DFT results

1. bare 4H-SiC(11-20), C atom (in C2H6ClSi; bonded to 3 H and Si; one of 2 alike) of reacted SiMe3Cl (split into C2H6ClSi (on C and Si) and CH3 (on Si)), coverage 0.93 per nm²: r2SCAN+rVV10 (remark: other products may be lower) d_C-H 1.09 Å, d_C-Si 1.86 Å, height relative to the topmost heavy atom of the surface before adsorption 3.1 Å
2. (101) surface of α-cristobalite SiO2 with 4.9 Q³ silanols/nm², band of the O-H stretch of OH bonded to Hf (the highest in wavenumber of 3 such; one mode per cell) at the reacting site before the step Hf-O-H* + AlMe3 → Hf-O-AlMe2* + CH4 (earlier: HfCl4 binds at O-H and loses Cl as HCl, then H2O replaces the grafted group's Cl with OH, releasing HCl (three times)), simulation cell of 1.6 nm²: r2SCAN+rVV10 (remark: such values missed their lab check in r2SCAN+rVV10) harmonic wavenumber 3928 cm⁻¹, fundamental frequency in the Morse oscillator model 3743 cm⁻¹, harmonic wavenumber after deuteration (H → D) 2864 cm⁻¹